DFT results

We ran r²SCAN ΔSCF on an O atom (neighbours Zn at 2.09 Å (which has 3 O), In at 2.10 Å (6 O), In at 2.25 Å (5 O), In at 2.33 Å (6 O); 2.57 Å from the defect) at an O vacancy (charge 0; the missing O was bonded to 1 In, 1 Ga and 2 Zn; nearest metals Zn at 1.5 Å, Ga at 2.0 Å, Zn at 2.3 Å, In at 2.9 Å and Ga at 3.3 Å) in amorphous InGaZnO4 (remark: not checked against measurements; a learned potential made the glass) and found that its O 1s core-level shift (CLS) from the mean O binding energy in the pristine film is -0.06 eV.